Computed values

Compound  Case  Method  Lower end of the band's harmonic frequency range [cm-1]  Maximum harmonic wavenumber among the band's modes [cm-1]
(2×1)-reconstructed Si(100) surface with each dimer atom capped by a single H  band of the Si-H stretch of SiH bonded to three Si (3 modes per cell) at the reacting site before the step Si-H* + Si(nPr)Cl3 → Si-Si(nPr)Cl2* + HCl, slab model with a cell area of 1.2 nm²  r2SCAN+rVV10  2155  2159